Computed values

At the r2SCAN+rVV10 level, Ba$_{2}$SiS$_{4}$ (No. 14) shows a ⟨q$_{Bader}$⟩(Ba) of 1.51 e, a ⟨q$_{Bader}$⟩(Si) of 2.69 e and a ⟨q$_{Bader}$⟩(S) of -1.43 e.
At the r²SCAN level, LaRhAs2 (Cmcm) shows an occupied As 4s band centre relative to E$_{F}$ of -11.47 eV, an As 4p electron count per atom (filled states) of 3.4 and an occupied As 4p band centre relative to E$_{F}$ of -3.81 eV.
According to r²SCAN, CuYGe$_{2}$ (No. 11) has a stiffness coefficient c$_{46}$ of 16.3 GPa.
At the r²SCAN level, Sn$_{2}$AuPd$_{2}$ (No. 156) (remark: metallic, and in good metals electrons carry most of the heat) shows an electronic contribution to the thermal conductivity at room temperature (Wiedemann–Franz law) of 25 W m-1 K-1, a bulk/shear modulus ratio of 6.58, a v$_{l}$ of 3.53 km s⁻¹, a transverse elastic wave velocity v$_{t}$ of 1.26 km s⁻¹, an average sound speed v$_{avg}$ of 1.43 km s⁻¹, a Debye temperature (Θ$_{D}$) of 158 K and a glass limit of κ$_{lat}$ of 0.46 W m-1 K-1.
According to r²SCAN, HfPd8Sn2 (C2/m) has an imaginary part of the dielectric constant due to interband transitions at 3 eV of 14 and an imaginary part of the dielectric constant due to interband transitions at 5 eV of 7.6.
According to r2SCAN+U shifted to the HSE06 gap, UNa$_{3}$Cl$_{7}$ (No. 1) has a n (λ = 589 nm, E at 45° to c) of 1.70, a n (λ = 589 nm, E at 39° to a) of 1.72 and a n (λ = 589 nm, E at 51° to c) of 1.72.
At the r2SCAN+rVV10 level, AuBi$_{2}$F$_{12}$ (No. 2) shows a stiffness coefficient c$_{11}$ of 31.9 GPa, a stiffness coefficient c$_{12}$ of 11.1 GPa, a stiffness coefficient c$_{13}$ of 16.1 GPa, a stiffness coefficient c$_{22}$ of 42.4 GPa, a stiffness coefficient c$_{23}$ of 17.4 GPa and a stiffness coefficient c$_{33}$ of 39.8 GPa.
According to r²SCAN, RuMg$_{7}$Y$_{3}$ (No. 194) has a bare Drude plasma energy of 3.06 eV, a minimum unscreened ħω_p over polarizations of 2.90 eV, a ħω of the lowest plasmon of 11.73 eV, a plasmonic figure of merit −ε′/ε″ at 633 nm of 0.86, a solar absorptance at zero transmittance of 28 % and a luminous transmittance of a 10 nm thick film of 31 %.
According to r2SCAN+rVV10, Ra2HfS4 (I4/mmm) has an n-type DOS effective mass of 0.95 m_e, a N$_{c}$ at room temperature of 2.3e+19 per cm³, an energy difference between the first and second conduction bands of 0.94 eV, a hole effective mass m$_{p}$* of 1.4 m_e, a density of states effective mass of holes of 5.5 m_e and a hole effective density of states (Nv) at room temperature of 3.2e+20 per cm³.
According to r²SCAN, CaAg3O4 (Pm-3n) has a formation energy from the elements of -0.97 eV atom⁻¹.
At the r2SCAN+rVV10 level, Bi$_{4}$Ca$_{12}$N$_{3}$Se (No. 229) shows an absolute value of the nuclear quadrupole coupling constant of nitrogen of 1.16 MHz, a position of the highest-frequency peak in the nitrogen NQR spectrum of 0.871 MHz and a V$_{zz}$(Se) of 0.00 ×10²¹ V/m².
According to r²SCAN, TiZn16 (Cmcm) (remark: metallic, and in good metals electrons carry most of the heat) has a bulk/shear modulus ratio of 2.65, a v$_{l}$ of 4.42 km s⁻¹, a transverse elastic wave velocity v$_{t}$ of 2.21 km s⁻¹, an average sound speed v$_{avg}$ of 2.48 km s⁻¹, a Debye temperature (Θ$_{D}$) of 304 K and a glass limit of κ$_{lat}$ of 0.83 W m-1 K-1.
According to HSE, Cr$_{3}$MnO$_{8}$ (No. 36) has a calculated band-gap energy of 2.03 eV.
At the r2SCAN+rVV10 level, SnBa$_{4}$TeBr$_{2}$ (No. 10) shows a real part of the relative permittivity at 633 nm of 5.0 and an imaginary part of the dielectric function at 633 nm of 4.3.
At the r²SCAN level, Ga$_{4}$Zn$_{7}$Ag (No. 164) shows a bare Drude plasma energy of 8.55 eV, a minimum unscreened ħω_p over polarizations of 6.40 eV, a ħω of the lowest plasmon of 12.39 eV, a plasmonic figure of merit −ε′/ε″ at 633 nm of 1.6, a solar absorptance at zero transmittance of 14 % and a luminous transmittance of a 10 nm thick film of 12 %.
According to r2SCAN+rVV10, ThAg$_{2}$Ba$_{2}$Se$_{5}$ (No. 12) has a minimum Ag–Se interatomic distance of 2.61 Å, a minimum Th–Se interatomic distance of 2.90 Å and a minimum Ba–Se interatomic distance of 3.22 Å.
At the r2SCAN+U level, CoCuTeO$_{6}$ (No. 7) shows a formation energy from the elements of -1.02 eV atom⁻¹.
According to r2SCAN+rVV10, Fr2PS5 (P-1) has a minimum P–S interatomic distance of 2.00 Å, a shortest S–S bond length of 2.01 Å and a minimum Fr–S interatomic distance of 3.56 Å.
According to r²SCAN, VB$_{3}$ (No. 38) has a resistivity–mean free path product along the worst axis of 19.8 ×10⁻¹⁶ Ω m².
According to r²SCAN, MnFeCo4Ga2 (R-3m) has a minimum Fe–Co interatomic distance of 2.43 Å, a minimum Co–Ga interatomic distance of 2.44 Å and a minimum Mn–Co interatomic distance of 2.47 Å.
At the r2SCAN+rVV10 level, Sr2Ca3As3 (P63/mcm) shows a resistivity–mean free path product along the worst axis of 395 ×10⁻¹⁶ Ω m² and a degree of spin polarization of the current of 0.0 %.
According to r²SCAN, Zn$_{4}$Cu$_{2}$Sr (No. 139) has an imaginary part of the dielectric constant due to interband transitions at 0.5 eV of 103, an imaginary part of the dielectric constant due to interband transitions at 0.75 eV of 54, an imaginary part of the dielectric constant due to interband transitions at 1 eV of 34, an imaginary part of the dielectric constant due to interband transitions at 1.25 eV of 29, an imaginary part of the dielectric constant due to interband transitions at 1.5 eV of 20 and an imaginary part of the dielectric constant due to interband transitions at 2 eV of 15.
According to r²SCAN, Zn2GaSn (I-42d) has a Fermi-level DOS including spin-orbit effects of 0.32 per eV per atom.
According to r²SCAN, Cr$_{3}$GeC (No. 63) has a Cr 3d electron count per atom (filled states) of 5.1, an occupied Cr 3d band centre relative to E$_{F}$ of -2.51 eV, a Ge 4s electron count per atom (filled states) of 1.3, an occupied Ge 4s band centre relative to E$_{F}$ of -9.66 eV, a Ge 4p electron count per atom (filled states) of 3.0 and an occupied Ge 4p band centre relative to E$_{F}$ of -3.97 eV.